When BaAc2PdO5 (P4/mbm) is calculated with r²SCAN, the magnetic moment per atom is 0.00 μB per atom.

We ran r²SCAN on intermetallic LiCaLaIr3 (R3m, no. 160) (remark: the magnetic order is undecided) and found that its magnetic moment per atom is 0.12 μB per atom.

When LiNbO3-type MgTiO3 (R3c) is calculated with r2SCAN+rVV10, the magnetic moment per atom is 0.00 μB per atom.

We ran r²SCAN on L12 Fe3Ni and found that its magnetic moment per atom is 2.29 μB per atom.

When Lu2(NO2)Cl5 (P1) is calculated with rev-vdW-DF2, the magnetic moment per atom is 0.00 μB per atom.

When LiSrSnSi (lithium strontium tin silicide) (Cmcm, no. 63) is calculated with r²SCAN, the magnetic moment per atom is 0.00 μB per atom.

When Br2 I1 Li1 (P42/m, no. 84) is calculated with r2SCAN+D4, the magnetic moment per atom is 0.00 μB per atom.

We ran r²SCAN on Ba2YAgO5 (barium yttrium silver oxide) (P4/mmm, no. 123) and found that its magnetic moment per atom is 0.00 μB per atom.

We ran r²SCAN on intermetallic Li2HgIn (Fm-3m, no. 225) and found that its magnetic moment per atom is 0.00 μB per atom.

When LiZn2Al (Fm-3m) is calculated with GGA-PBE, the magnetic moment per atom is 0.00 μB per atom.

When intermetallic LiPdCd2 (Fm-3m, no. 225) is calculated with r²SCAN, the magnetic moment per atom is 0.00 μB per atom.

We ran GGA-PBE on Rb2C6H (R-3m) and found that its magnetic moment per atom is 0.00 μB per atom.

When Rb2HfBr6 (rubidium hafnium bromide) (P-3m1, no. 164) is calculated with r2SCAN+rVV10, the magnetic moment per atom is 0.00 μB per atom.

We ran HSE06 on Cs2Ta3ReO12 (cesium tantalum rhenium oxide) (R3m, no. 160) and found that its magnetic moment per atom is 0.00 μB per atom.

We ran r²SCAN on NaPd2Zn3 (P6/mmm) and found that its magnetic moment per atom is 0.00 μB per atom.

We ran r2SCAN+rVV10 on Ba2CaLaSb2 (barium calcium lanthanum antimonide) (Immm, no. 71) and found that its magnetic moment per atom is 0.00 μB per atom.

When Ba1 F1 I1 (Pnma, no. 62) is calculated with r²SCAN, the magnetic moment per atom is 0.00 μB per atom.

We ran r2SCAN+rVV10 on CaY2Te3 (calcium yttrium telluride) (Immm, no. 71) and found that its magnetic moment per atom is 0.00 μB per atom.

We ran r²SCAN on intermetallic HfTiMo (P3m1, no. 156) and found that its magnetic moment per atom is 0.00 μB per atom.

When KPt2B2 (Cmcm) is calculated with r²SCAN, the magnetic moment per atom is 0.00 μB per atom.

When ordered ScSe0.75S0.25 (R-3m, no. 166) is calculated with r²SCAN, the magnetic moment per atom is 0.00 μB per atom.

When FeNiBeSi2 (iron nickel beryllium silicide) (P3m1, no. 156) is calculated with r²SCAN, the magnetic moment per atom is 0.23 μB per atom.

We ran r²SCAN on AgTe3 (Im-3m) and found that its magnetic moment per atom is 0.00 μB per atom.

When double perovskite Sr2LuNbO6 is calculated with r²SCAN, the magnetic moment per atom is 0.00 μB per atom.

When LaIr2B2 (lanthanum iridium boride) (I4/mmm, no. 139) is calculated with GGA-PBE, the magnetic moment per atom is 0.00 μB per atom.

When B4 C1 In1 Ti4 (R3m, no. 160) is calculated with r²SCAN, the magnetic moment per atom is 0.00 μB per atom.

We ran r²SCAN on Na5CaGeSb (P-6m2) and found that its magnetic moment per atom is 0.00 μB per atom.

We ran r²SCAN on Cu3ZnS8 (R-3) and found that its magnetic moment per atom is 0.00 μB per atom.

When Zn4Sb2S7 (Imm2) is calculated with r2SCAN+rVV10, the magnetic moment per atom is 0.00 μB per atom.

We ran r²SCAN on Hg2 O12 S3 Zn2 (P1, no. 1) and found that its magnetic moment per atom is 0.00 μB per atom.

We ran GGA-PBEsol on ScCo3B2 (scandium cobalt boride) (P6/mmm, no. 191) and found that its magnetic moment per atom is 0.00 μB per atom.

We ran r2SCAN+rVV10 on Cs1 O8 S2 Sc1 (P-3, no. 147) and found that its magnetic moment per atom is 0.00 μB per atom.